DFT results

a-InZnO (In:Zn = 5:1), O atom (bonded to 2 In and 2 Zn at 1.98 to 2.30 Å), pristine, quenched model 2 by HSE06 on r²SCAN geometries (remark: such values missed their lab check; a learned potential made the glass) => ¹⁷O NMR quadrupolar coupling parameter C_Q -2.61 MHz
acac-release step SiH3OC(CH3)(CHC(CH3)(O))* ⟶ acac* + SiH3* at the Cu(111) surface, acac: acetylacetonate by harmonic transition-state theory on rev-vdW-DF2 (remark: this method missed its lab check on barriers; a lower, chelated state may have been missed; it probably has a faster way to split) => log₁₀ of the forward rate constant k_f (s⁻¹) at 200 °C 7.2, log₁₀ of the forward rate constant k_f (s⁻¹) at 300 °C 8.1, log₁₀ of the forward rate constant k_f (s⁻¹) at 400 °C 8.8
amorphous In-Ga-Zn oxide (In:Ga:Zn = 1:3:6), O atom (bonded to 4 Zn; 2.63 Å from the defect) at interstitial H (charge -1; as H on metal; nearest metals Ga at 1.6 Å, Zn at 2.0 Å, Zn at 2.1 Å, Zn at 3.2 Å and Zn at 3.3 Å) by LAK on r²SCAN geometries (remark: such values missed their lab check; a learned potential made the glass; usually not the lowest form at this charge) => ¹⁷O NMR quadrupolar coupling parameter C_Q 1.17 MHz
gas-phase ion-pair formation e⁻ + CoEt(CO)3 → Co(CO)3⁻ + C2H5⁺ + e⁻ by ωB97M-V//ωB97X-D3(BJ) (remark: not checked against measurements; the double hybrid and the other functionals disagree) => thermodynamic threshold energy at 0 K 8.40 eV